Simulation summary

Formula & Space group & Method & E$_{form}$ [eV per atom] \\
\hline
Dy$_{2}$Fe$_{15}$Co$_{2}$C (dysprosium iron cobalt carbide) & C2/m, No. 12 & DFT-r2SCAN & 0.0 \\